DFT results

compound	symmetry	case	method	remark	result
reaction YI2(OH)⁺(g, rearranged) → YI(OH)⁺(g) + I(g)	-	-	ωB97M-V//ωB97X-D3(BJ)	not checked against measurements	dissociation energy at 0 K 1.21 eV
beta-Si3N4	P63/m	C on N's site, 2c (on the threefold axis) N site, neutral, 1 unpaired electron	GGA-PBEsol	-	distance from C to Si (the 3 nearest Si) 1.81 Å; stretching force constant between C and Si (the 3 nearest Si) 17.0 eV/Å²
α-cristobalite SiO2(101) with a surface fluorine density of 4.9 nm⁻²	-	etch step (*O)3SiF + Cl(g) → (*O)2SiClF + *O• (Cl• breaking the Si-O back bond, from the Si side), lateral cell size: 1.63 nm²	transition-state theory on HSE06-D3(BJ)//r2SCAN+rVV10	this method missed its lab check on barriers; a lower path may exist; semilocal DFT tends to lower or remove radicals' barriers	log10 of the rate constant of crossing the barrier in s⁻¹ (from the adsorbed state, 25 °C) -13.4
gaseous SnF3Cl⁻	-	doublet, anion of: chlorotrifluorotin	ωB97X-D3(BJ)	-	largest F-Sn-F angle 99 degrees